{"formula": "wolframite indium orthotantalate(001)", "sg": "P2/c, #13", "case": "film thickness 7.8 Å", "xc": "TPSS", "CBM depth below vacuum [eV]": 3.70}
{"formula": "Ag₇In₃", "sg": "C2/m, #12", "xc": "HISS", "calculated band gap [eV]": 0.00}